aniline adsorbed on Si(111), with one Cl on each top Si atom, associative (non-dissociative) adsorption at 0.87 nm⁻²
functional: r2SCAN+rVV10
minimum non-bonding separation of adsorbate C from surface Cl: 3.32 angstrom